Calculated properties

crystal  system  method  remark  initial-state contribution to the O 1s binding energy shift from the average over O atoms in the defect-free film [eV]  defect-induced initial-state shift in the O 1s binding energy of the same atom [eV]
amorphous InGaZnO4  O atom (bonded to 2 In and 1 Ga; 3.56 Å from the defect) at interstitial H (charge -1; as H on metal; nearest metals Ga at 1.6 Å, Ga at 2.1 Å, Zn at 3.3 Å, In at 3.3 Å and Ga at 3.3 Å)  r²SCAN  not checked against measurements; a learned potential made the glass; usually not the lowest form at this charge; without the cell's charged background, about 0.2 eV higher per unit of positive charge; with the core hole its sign may differ  0.24  0.04